Computed values

With r2SCAN+rVV10, we obtain for ordered MgGeSe1.5Te1.5 [Cm, no. 8] a shortest Se–X distance (X in the first shell) of 2.553 Å and a longest center-to-vertex distance in the Se coordination polyhedron of 3.410 Å.
Calculations on ordered Hf0.25Ti0.75Se2 [C2/m, no. 12] with r2SCAN yield a shortest Se–X distance (X in the first shell) of 2.514 Å and a longest center-to-vertex distance in the Se coordination polyhedron of 2.689 Å.
With r2SCAN+D3(BJ), we obtain for V2Se3 [C2/m, no. 12] a shortest Se–X distance (X in the first shell) of 2.423 Å and a longest center-to-vertex distance in the Se coordination polyhedron of 2.557 Å.
With HSE06, we obtain for ordered GeSe0.5Te0.5 [Cm, no. 8] a shortest Se–X distance (X in the first shell) of 2.613 Å and a longest center-to-vertex distance in the Se coordination polyhedron of 3.192 Å.
With HSE06, we obtain for TlCu3Se2 [C2/m, no. 12] a shortest Se–X distance (X in the first shell) of 2.387 Å and a longest center-to-vertex distance in the Se coordination polyhedron of 2.767 Å.
With r2SCAN, we obtain for Ge6SSe2Te3 [C2/m, no. 12] a shortest Se–X distance (X in the first shell) of 2.801 Å and a longest center-to-vertex distance in the Se coordination polyhedron of 2.870 Å.
Calculations on ordered PbMg0.5Cd0.5SnSe3 [C2, no. 5] with HSE06 yield a shortest Se–X distance (X in the first shell) of 2.759 Å and a longest center-to-vertex distance in the Se coordination polyhedron of 3.186 Å.
Calculations on Hf2TaSe4Te2 [C2/m] with r2SCAN+D3(BJ) yield a shortest Se–X distance (X in the first shell) of 2.622 Å and a longest center-to-vertex distance in the Se coordination polyhedron of 2.699 Å.
Calculations on Nb2Se3 [P21/m, no. 11] with r2SCAN yield a shortest Se–X distance (X in the first shell) of 2.515 Å and a longest center-to-vertex distance in the Se coordination polyhedron of 3.034 Å.
Calculations on BiSb3S2Se2Te2 [Pm, no. 6] with HSE06+D3 yield a shortest Se–X distance (X in the first shell) of 2.933 Å and a longest center-to-vertex distance in the Se coordination polyhedron of 3.086 Å.
Calculations on MoSn2S4Se2 [C2/m, no. 12] with r2SCAN+rVV10 yield a shortest Se–X distance (X in the first shell) of 2.600 Å and a longest center-to-vertex distance in the Se coordination polyhedron of 2.678 Å.
Calculations on ordered La4PtSeTe0.5S1.5 [C2/m, no. 12] with r2SCAN yield a shortest Se–X distance (X in the first shell) of 3.023 Å and a longest center-to-vertex distance in the Se coordination polyhedron of 3.089 Å.
Calculations on AsSe [P21/c] with r2SCAN+D3(BJ) yield a shortest Se–X distance (X in the first shell) of 2.381 Å and a longest center-to-vertex distance in the Se coordination polyhedron of 2.397 Å.
With HSE06, we obtain for NaMg2AlSeS3 [Cm, no. 8] a shortest Se–X distance (X in the first shell) of 2.379 Å and a longest center-to-vertex distance in the Se coordination polyhedron of 2.809 Å.
Calculations on ZnV2Se4 [C2/m, no. 12] with r2SCAN yield a shortest Se–X distance (X in the first shell) of 2.446 Å and a longest center-to-vertex distance in the Se coordination polyhedron of 2.770 Å.
With PBEsol, we obtain for ordered Ga2S2Se0.5Te0.5 [C2/m, no. 12] a shortest Se–X distance (X in the first shell) of 2.766 Å and a longest center-to-vertex distance in the Se coordination polyhedron of 3.024 Å.
Calculations on AuAsSe [P21/m, no. 11] (at a pressure of 6 GPa) with r2SCAN (remark: doubtful) yield a shortest Se–X distance (X in the first shell) of 2.650 Å and a longest center-to-vertex distance in the Se coordination polyhedron of 2.912 Å.
Calculations on ScSb3Se4Te2 [Cm, no. 8] with HSE06+D3 yield a shortest Se–X distance (X in the first shell) of 2.640 Å and a longest center-to-vertex distance in the Se coordination polyhedron of 3.277 Å.
With PBEsol, we obtain for CoCr2Se4 [C2/m, no. 12] a shortest Se–X distance (X in the first shell) of 2.416 Å and a longest center-to-vertex distance in the Se coordination polyhedron of 2.561 Å.
Calculations on BiTeSe3 [P21/m, no. 11] with r2SCAN yield a shortest Se–X distance (X in the first shell) of 2.461 Å and a longest center-to-vertex distance in the Se coordination polyhedron of 3.405 Å.